First-principles data

formula, system, method, remark, result
gas-phase reaction SnCl3(OEt) → SnHCl3 + MeCHO, -, ωB97M(2)//PBE0-D3(BJ), not checked against measurements, activation enthalpy at 298 K (one step) 209.9 kJ/mol
"antipolar orthorhombic (Pbca) ZrO2 with Y on 12.5% of the cation sites and compensating vacancies on 3.12% of the O sites, with the dopants filling adjacent cation planes in turn, normal to the polar phase's c axis", "stress-free, Zr28Y4O62 cell", HSE06 on r2SCAN+rVV10 geometries, not checked against measurements, calculated band gap (counting any defect levels) 5.21 eV
an N vacancy near the interface of pseudomorphic Al0.25Ga0.75N on GaN(0001), "4.2 Å into the GaN from interface 1, the Ga face, (0001), of GaN against Al0.25Ga0.75N, at a site bonded to 4 Ga", HSE06, one site in one model; shallow levels aren't counted, stable charge with the Fermi level at the VBM of GaN 3 e; stable charge with the Fermi level at the CBM of GaN -1 e
bare α-Al2O3(0001), "Ta atom (in C8H24N4Ta; bonded to 4 N, and to O of the surface) of reacted Ta(NMe2)5 (split into C8H24N4Ta (on Al and O) and C2H6N (on Al)), coverage 0.73 per nm²", HSE06 ΔSCF on r2SCAN+rVV10 geometries, "not checked against measurements; other products may be lower; less sure, as electrons probably drifted into a level that the hole pulls down; less sure for a transition metal in a compound", core-level Ta 4f7/2 binding-energy shift (relative to Ta bonded to 5 N in gaseous Ta(NMe2)5) 1.70 eV